First-principles data

r2SCAN meta-GGA predicts that VWFe2 [P4/mmm] has a net spin moment of 0.8 μ_B/atom.

r2SCAN meta-GGA gives Sr2Pd4GeSi3 [P-4m2] a lightness (L*) of 86, an a* value of -1, a CIELAB b* of 12 and a chroma (C*_ab) of 12.

HSE06 hybrid DFT predicts that BiUSe4 [C2/m] has a computed minimum direct band gap of 1.74 eV.

r2SCAN meta-GGA predicts that Y2Ni6Ga [C2/m] has a σ_abs/V for a small spherical nanoparticle in water at λ = 400–700 nm of 16 μm²/μm³ and a σ_abs/V for a small spherical nanoparticle in water at λ = 700–1350 nm of 4.5 μm²/μm³.

r2SCAN meta-GGA gives ordered Hf0.8Ti0.2Rh [P4/mmm] a Hf 5d PDOS per atom integrated over occupied states of 2.9, a band center ε_5d − E_F of occupied Hf states of -3.32 eV, a Ti 3d PDOS per atom integrated over occupied states of 2.7, a band center ε_3d − E_F of occupied Ti states of -2.68 eV, a Rh 4d PDOS per atom integrated over occupied states of 8.3 and a band center ε_4d − E_F of occupied Rh states of -3.46 eV.

r2SCAN meta-GGA predicts that Ti4Co7Ge6 [Im-3m] has a Ti 3d PDOS per atom integrated over occupied states of 2.9, a band center ε_3d − E_F of occupied Ti states of -2.51 eV, a Co 3d PDOS per atom integrated over occupied states of 7.9, a band center ε_3d − E_F of occupied Co states of -2.23 eV, a Ge 4s PDOS per atom integrated over occupied states of 1.4 and a band center ε_4s − E_F of occupied Ge states of -9.74 eV.

r²SCAN+rVV10 predicts that CoNbTe5 [Cmcm] (remark: metallic, and in good metals electrons carry most of the heat) has a ratio of bulk modulus to shear modulus of 1.99, a longitudinal speed of sound of 3.12 km/s, a transverse acoustic velocity of 1.71 km/s, an average speed of sound of 1.91 km/s, a Debye temperature of 192 K and an amorphous limit of the lattice thermal conductivity of 0.42 W m-1 K-1.

r2SCAN meta-GGA predicts that CaIn3Sn [Cmcm] has a 450 nm reflectance of 74 %, a 550 nm reflectance of 72 %, a 633 nm reflectance of 70 % and a 650 nm reflectance of 70 %.

r²SCAN+U predicts that ZnNiF4 [P-1] has an electron DOS effective mass of 0.64 m_e, a 300 K effective density of conduction-band states N_C of 1.3e+19 cm⁻³, an energy distance to the next-lowest conduction band with the same spin orientation of 0.24 eV, a hole eff. mass of 7.1 m_e, a DOS effective mass m*_DOS (holes) of 12 m_e and an effective density of states at the valence band edge at room temperature of 1e+21 cm⁻³.

r2SCAN meta-GGA predicts that ScTi2 [Cmcm] has a Sc 3d partial density of states at the Fermi level per eV per Sc atom of 0.39 and a Ti 3d partial density of states at the Fermi level per eV per Ti atom of 0.29.

r2SCAN meta-GGA gives LaCo2Sb2 [I4/mmm] an electric field gradient V_zz at La of -2.97 ×10²¹ V/m², a quadrupole asymmetry parameter for lanthanum of 0.00, a La quadrupolar coupling constant C_Q (absolute value) of 14.8 MHz, a maximum lanthanum nuclear quadrupole resonance (NQR) frequency of 3.17 MHz, an electric field gradient V_zz at Co of -4.32 ×10²¹ V/m² and a quadrupole asymmetry parameter for cobalt of 0.15.

r2SCAN meta-GGA gives BaSr2Ag2 [P2_1/m] a NN Ag–Ag separation of 3.01 angstrom, a d_NN(Sr–Ag) of 3.27 angstrom and a d_NN(Ba–Ag) of 3.35 angstrom.

r²SCAN+U predicts that Ni2PdF6 [P4_2/mnm] has a net spin moment of 0.0 μ_B/atom.

r2SCAN meta-GGA gives Sc4AuCSb [Cmcm] a density of states at the Fermi energy of 0.47 per eV per atom.

r2SCAN meta-GGA predicts that La3Rh2Ir [C2/m] has a 450 nm reflectance of 49 %, a 550 nm reflectance of 47 %, a 633 nm reflectance of 43 % and a 650 nm reflectance of 44 %.

r2SCAN meta-GGA gives ScZr6In [P4/mmm] a width of the hyperbolic frequency range of 0.00 eV and a mean imaginary dielectric constant ε₂ due to interband transitions at wavelengths of 800 to 2500 nm of 51.

r2SCAN meta-GGA gives Sc6Ga5Al [Immm] a d_NN(Sc–Ga) of 2.86 angstrom and a d_NN(Sc–Al) of 2.92 angstrom.

r2SCAN meta-GGA predicts that Sr3Au2Sn2 [C2/m] has a C44 of 29.1 GPa, a C55 of 25.1 GPa, a C66 of 15.3 GPa, a C15 of 4.0 GPa, a C25 of 7.4 GPa and a C35 of 7.5 GPa.

r²SCAN shifted to the HSE06 gap predicts that cubic double perovskite barium gadolinium niobate has a direct absorption onset at α = 10 μm⁻¹ of 5.29 eV, an α_direct at λ = 589 nm of 0.00 per μm and a maximum theoretical PV efficiency for a 0.5-micrometer-thick absorber (direct absorption only) of 0.0 %.

r2SCAN meta-GGA predicts that lithium orthotantalate (Li3TaO4) [C2/m] has a C44 of 86.0 GPa, a C55 of 68.8 GPa, a C66 of 18.5 GPa, a C15 of 27.1 GPa, a C25 of 23.5 GPa and a C35 of 6.6 GPa.

r2SCAN meta-GGA predicts that Ni6ZnAl [P4/mmm] has a density of states at the Fermi energy of 0.57 per eV per atom.

r2SCAN meta-GGA gives La5Y3 [Cmmm] a C11 of 39.4 GPa, a C12 of 24.0 GPa, a C13 of 24.7 GPa, a C22 of 41.9 GPa, a C23 of 21.3 GPa and a C33 of 44.0 GPa.

r2SCAN meta-GGA gives Pd6Cu2Ag [P-6m2] a worst-axis resistivity scaling figure of merit ρ_0 × λ of 15.4 ×10⁻¹⁶ Ω m².

r2SCAN meta-GGA gives Ba2Ir3 [Cmce] a NN Ir–Ir separation of 2.59 angstrom and a d_NN(Ba–Ir) of 3.24 angstrom.